Simulation summary

Task: estimate the r2SCAN+D3(BJ) result for the (001) facet of Al2CuPd6 (Fmmm, no. 69) (12.1 Å thick film).
Answer: work function 4.75 eV